Computed values

transition-state theory on r2SCAN+rVV10 gives the reaction Si-O + NH3 → Si-NH2 + H-O of one molecule with one Si-O bond in amorphous Hf₂Si₂O₅N₂ network (reacting bond Si–O, d = 1.59 Å, one site picked for a low TS, attacked Si: 3 O, 1 N neighbours, leaving O: 1 Si, 1 Hf neighbours at 132° to the bond) (remark: not checked against measurements; a learned potential made the glass; other bonds change too; the search is unsure in glasses with a metal; the highest of 3 saddles; includes the molecule's move from another atom, where it may react more easily; rough, as the saddle's unstable mode wasn't resolved; no tunnelling or back reaction) an intrinsic rate constant at 400 °C with the molecule in place at the bond (log10 of the value in s⁻¹) of -1.7 and an intrinsic rate constant at 900 °C with the molecule in place at the bond (log10 of the value in s⁻¹) of 4.3. r2SCAN+rVV10 gives initially bare tetragonal SrTiO3(001), SrO-ended, after adsorbing 5.0 HBr per nm² (1.21 nm² cell) (remark: a rebuilt layer, which a real surface needn't reach) a ⟨q_Bader⟩ before modification, surface Sr sites taking up 1 added Br of 1.61 e, a final-state mean Bader charge of surface strontium bonded to 1 added Br of 1.60 e, a mean d(Sr–O) of intact back bonds, pre-modification, surface Sr receiving 1 added Br of 2.674 Å and an average backbond length to O after the modification for surface Sr bound to 1 of the added Br (intact backbonds only) of 2.677 Å.